Simulation summary

Calculations on Tl2V3Sc3C2 (space group P-4m2) (-0.5% biaxial strain in the (110) plane) with PBE yield a net magnetic moment of 0.29 μB/atom.